Crystal	Space group	System	Method	Result
CaPtGa	Pnma	(010) surface, 8.8 Å film	DFT (PBEsol)	average DOS within approximately ±0.2 eV of the Fermi level 0.558 states/eV per atom
InGa3Se4	Cm	-	DFT-LDA	orientationally averaged effective hole mass (harmonic average) 0.117 m₀